Calculated properties

r2SCAN gives Ti at the Σ3 (112)[1-10] symmetric tilt grain boundary in fcc Rh (one solute atom per 0.71 nm²) (remark: this method missed its lab check) a segregation energy from a substitutional site in bulk Rh (negative if bound) (most stable site) of -0.10 eV.